With LDA, we obtain for tetragonal Hf₂SnSrO₆ in P4/mmm (under 2 GPa pressure) a V/N of 13.3 Å³ per atom.